| Crystal | Functional | Remark | Complex binding energy for neutral pair from neutral constituents (> 0 is attractive) [eV] |
|---|---|---|---|
| vacancy of W beside O on Se's site in free-standing monolayer 2H-WSe2 | r²SCAN+rVV10 | not checked against measurements | 0.42 |
| Re on Mo's site beside O on S's site in free-standing monolayer 2H-MoS2 | HSE06 | not checked against measurements | -0.10 |